Pr$_3$NbO$_7$ (space group Cmcm), (101)-oriented surface, terminated by half a layer of O over O and O by DFT (r2SCAN) => outward relaxation of surface O atoms relative to the slab center -0.14 Å
ordered ZnGe$_{0.5}$Si$_{0.5}$N$_2$ (space group I-4), vacancy on the N sublattice by DD-RSH-CAM (remark: further charges may be stable) => (+/3+) defect level above the top of the valence band 1.09 eV, (+/3+) defect level below the bottom of the conduction band 3.50 eV, (0/+) defect level above the top of the valence band 3.57 eV, (0/+) defect level below the bottom of the conduction band 1.01 eV, (−/0) defect level above the top of the valence band 4.06 eV, (−/0) defect level below the bottom of the conduction band 0.53 eV